- triclinic Ti7MgLu15SbO40 (P1, No. 1), compare: mixture: DFT-PBEsol E_g (PBEsol) 2.77 eV
- Ba7Ta8O24 (Pm-3m), compare: mixture: DFT-PBEsol E_g (PBEsol) 0.00 eV
- orthorhombic FeBaO4 (Pnma, No. 62), compare: mixture: DFT-PBEsol E_g (PBEsol) 0.81 eV